First-principles data

Within HSE06 (partly with r2SCAN force constants) + T-matrix, Ir on Si's site in diamond cubic Si (Fd-3m) (neutral, 1 unpaired electron) (remark: not checked against measurements; leaves out scattering by the defect's spin or reorientation; rough, as its electronic state depends on the k-points) is found to have a resonant phonon-scattering frequency of 1.7 THz.

Within LAK ΔSCF on r2SCAN geometries, a metal with a share of the trapped electrons at an O vacancy (charge 0) in In-Ga-O in the amorphous phase (In:Ga at. ratio 2:1) (remark: not checked against measurements; a learned potential made the glass; some sites may ionize in a larger cell; some sites include a lasting rearrangement of the glass) is found to have a core-level In 3d binding-energy shift (relative to its element's mean in the defect-free film, mean over 10 sites where that is In) of -0.42 eV, a core-level In 3d binding-energy shift (relative to its element's mean in the defect-free film, lowest of 10 sites where that is In) of -0.80 eV, a core-level In 3d binding-energy shift (relative to its element's mean in the defect-free film, highest of 10 sites where that is In) of -0.01 eV, a scatter (1σ) of the core-level In 3d binding-energy shift (over 10 sites where that is In) of 0.27 eV, a core-level In 3d binding-energy shift (relative to its element's mean in the defect-free film, mean over the 5 sites where it's bonded to 4 O) of -0.47 eV and a core-level In 3d binding-energy shift (relative to its element's mean in the defect-free film, mean over the 4 sites where it's bonded to 5 O) of -0.42 eV.

dissociation of adsorbed CH2CHCH2NC into adsorbed CH2CHCHNC and an adsorbed H atom on Ni-terminated δ-Ni2Si(100) (axes b < a < c) was studied in RPBE//rev-vdW-DF2, where its activation barrier from the adsorbed reactant equals 1.04 eV.

gaseous SiPhF3 (name: trifluoro(phenyl)silane) was studied in PBE0-D3(BJ)//ωB97X-D3(BJ) (remark: not checked against measurements; the ion is at best metastable), where its anion vertical detachment energy equals 0.35 eV.

La2CuGe6 (Amm2) (r2SCAN structure, axes b < a < c) was studied in hybrid DFT (HSE06), where its mean Fermi velocity equals 8.12 ×10⁵ m/s.

Butylphosphonic acid adsorbed on methyl-terminated amorphous SiO2 with residual OH (2.8 Si-CH3 and 1.4 OH per nm²), a model of SiOCH (1.45 nm² periodic slab model) was studied in HSE06-D3(BJ)//r2SCAN+rVV10 (remark: not checked against measurements; one patch of a glass that a learned potential made; the slab may have a lower form), where its molecular adsorption energy (negative if bound) equals -1.35 eV.

Within HSE06 on r2SCAN geometries, a Zn atom (bonded to 4 O at 1.94 to 2.04 Å) in In-Zn-O in the amorphous phase (In:Zn at. ratio 1:2) (pristine, quenched model 1) (remark: such values missed their lab check; a learned potential made the glass) is found to have a quadrupole coupling C_Q of ⁶⁷Zn of 29.1 MHz.

Within DFT (r2SCAN), a complex of a H interstitial and interstitial N (H_i–N_i) in wurtzite aluminium nitride (ground-state structure at each charge state q) (remark: not checked against measurements) is found to have a transition level above valence band (0/-2) of 3.75 eV, a pressure coefficient of the transition level's height above the valence band (0/-2) of 3 meV/GPa and a pressure coefficient of the transition level's depth below the conduction band (0/-2) of 39 meV/GPa.

Within optB88-vdW//r2SCAN+rVV10, the reaction O-[C4H12NSi]* + MoCl5 → O-MoCl4* + [C4H12NSi]Cl at a full inhibitor layer of bis(dimethylamino)dimethylsilane (bound by SiMe2(NMe2)2 + H* → SiC4H12N* + C2H7N; 1.8 per nm²), less one molecule per cell, on a-Al2O3 (7.2 OH/nm²) (1.11 nm² periodic slab model) (remark: not checked against measurements; an unconfirmed saddle; one patch of a glass that a learned potential made; other bonds change too; the slab has a lower form) is found to have a transition-state energy (relative to the separated reactants) of -1.02 eV and an activation barrier (from the adsorbed state) of 0.72 eV.

Within harmonic transition-state theory on rev-vdW-DF2, the reaction Ti(CH3CH(CH3)O)4(NH2)* → Ti(CH3CH(CH3)O)3(NH2)* + CH3CH(CH3)O* on N/Ti-terminated TiN(100) (remark: this method missed its lab check on barriers) is found to have a log10 of the forward rate constant in s⁻¹ (200 °C) of -0.1, a log10 of the forward rate constant in s⁻¹ (300 °C) of 2.3, a log10 of the forward rate constant in s⁻¹ (400 °C) of 4.0 and a log10 of the backward rate constant in s⁻¹ (300 °C, per site at unit coverages) of 1.8.

Within LAK on r2SCAN geometries, 3C-SiC (F-43m) at a substitutional As doping level of 7.6×10²⁰/cm³ (1.56% of C sites) (periodically doped with neutral impurities, r2SCAN cell parameters from before doping, excluding SOC) (remark: not checked against measurements) is found to have a number of free electrons per dopant of 1.

the gas-phase reaction e + FeS2 → FeS + S⁺ + 2e was studied in B2GP-PLYP-D3(BJ)//ωB97X-D3(BJ) (remark: not checked against measurements; a ground state's spin is unsure), where its thermochemical threshold energy at 0 K equals 13.08 eV.

Within DFT (r2SCAN), the Cu vacancy on Al/Cu-terminated D513 Cu2Al3(10-10) (ideal surface with the energetically preferred termination) (remark: not checked against measurements; its lowest form is Cu vacancy plus Al on Cu's site plus Cu on Al's site; this ideal face wouldn't be stable in equilibrium) is found to have a Vineyard attempt frequency (across [010]) of 4.2 THz and a magnitude of the saddle's imaginary frequency (across [010]) of 1.8 THz.

an adatom of O on free-standing monolayer WS2 (2H) under 2% biaxial tension was studied in rev-vdW-DF2, where its most stable charge with Fermi level in mid gap equals 0.00 e.

Within r2SCAN on r2SCAN+rVV10 geometries, a surface Si atom (bonded to 2 Si and 3 Ti, and to N of the adsorbate; level with the adsorbate-free surface's top heavy atom; one of 2 alike) beside intact adsorbed N2O on clean C54-TiSi2(001) (adsorption density 0.64 nm⁻²) (remark: the thin slab distorts; the surface is metastable, as it has a lower form; at best metastable, as a reacted form is lower) is found to have a Bader charge of Si (ground state) of 0.38 e, a Bader charge of Si (with the core hole, counting its charge) of -0.19 e and a range of the initial-state Si 2p3/2 shifts over the like atoms (highest less lowest) of 0.15 eV.

Within r2SCAN+rVV10, a regular Ga-O bond near the interface of Al2O3 on Ga-terminated GaAs(001) (0.6 Å into the amorphous Al2O3 from interface 1, the upper cation-terminated (001) face of GaAs against Al2O3, total charge 0, reaction: Ga-O + H2 → Ga-H + H-O) (remark: one path at one site in one model; not checked against measurements) is found to have a forward barrier of 0.92 eV, a reverse barrier of 0.41 eV and a reaction energy (final less initial state) of 0.52 eV.

An O atom (bonded to 2 In and 2 Ga at 1.90 to 2.21 Å) in a-InGaZnO4 at a low density of 5.24 g/cm³ (pristine, quenched model 1) was studied in LAK on r2SCAN geometries (remark: such values missed their lab check; a learned potential made the glass), where its quadrupole coupling C_Q of ¹⁷O equals -2.13 MHz.

Within r2SCAN+rVV10, SiMe3(NMe2) adsorbed on bare RuAl(110) (adsorbed as the whole molecule, 1.00 per square nanometre) is found to have a shortest bond from adsorbate N to surface Ru of 2.40 Å, a shortest bond from adsorbate H to surface Ru of 2.07 Å, a largest change in Si-N bond length on adsorption of 0.081 Å, a largest change in C-N bond length on adsorption of 0.036 Å and a largest change in C-H bond length on adsorption of 0.025 Å.

Within r2SCAN+rVV10, a freestanding (101)-oriented tetragonal ZrO2 (P42/nmc) thin film with a thickness of 5 cation layers (Miller indices referred to a 3.6 × 3.6 × 5.2 Å cell, under +1.5% biaxial strain, clean surfaces) (remark: not checked against measurements) is found to have an energy of the equally strained crystal that it was cut from relative to the bulk monoclinic (P21/c) phase without strain of 71.5 meV per cation.

Within HSE06 ΔSCF, an O atom (bonded to 1 Si at 1.55 Å; 2.9 Å from the defect's centre; 3.7 Å into the amorphous SiO2 from the interface) at a Si dangling bond (backed by three O) with added O (charge -1; 3.0 Å into the amorphous SiO2 from the interface) in a stack of (001)Si/SiO2 structure (remark: atoms' shifts narrowly missed their lab check; one small model of the interface; a bond of the stack has broken) is found to have a core-level O 1s binding-energy shift (relative to the same atom without the defect) of -4.16 eV.

antipolar Pbca-HfO2 with 3.12% of the host cations replaced by calcium and 1.56% of the oxygen sites left vacant to compensate (Hf31CaO63 SQS supercell, one configuration, matched to the polar phase's (001) plane at +3% biaxial strain, own lowest-energy orientation) was studied in DFT (r2SCAN) (remark: not checked against measurements), where its shortest edge of the pseudocubic cell equals 4.905 Å, its middle edge of the pseudocubic cell equals 5.185 Å and its longest edge of the pseudocubic cell equals 5.409 Å.

The reaction N-GaMe2* + H → N-GaMe* + CH4 (ligand's removal by a hydrogen atom; following N-H* + GaMe3 → N-GaMe2* + CH4; the grafted Ga is bonded to one N and one NH2 of the surface) on GaN(10-10) fully covered by NH2 on the top Ga sites and H on the top N sites, one per site (0.99 nm² simulation cell) was studied in r2SCAN+rVV10, where its zero-point correction to the reaction energy (from the separated reactants to the separated products) equals 0.22 eV.

Within PBE0-D3(BJ)//ωB97X-D3(BJ), gaseous WF5(NHtBu) (name: (tert-butylamido)pentafluorotungsten) (remark: not checked against measurements) is found to have a vertical ionization energy of 10.19 eV, a vertical electron affinity of 2.11 eV, an adiabatic electron affinity of 2.52 eV and an anion vertical detachment energy of 3.03 eV.

gaseous Mo(O2CH)3⁻ (quintet, anion of: tris(formato)molybdenum) was studied in ωB97X-D3(BJ), where its Hirshfeld charge on the Mo atom equals 0.52 e, its least positive Hirshfeld charge on one formato ligand equals -0.54 e, its most positive Hirshfeld charge on one formato ligand equals -0.43 e, its Hirshfeld spin population on the Mo atom equals 3.58, its lowest Hirshfeld spin population on one formato ligand equals 0.14 and its highest Hirshfeld spin population on one formato ligand equals 0.15.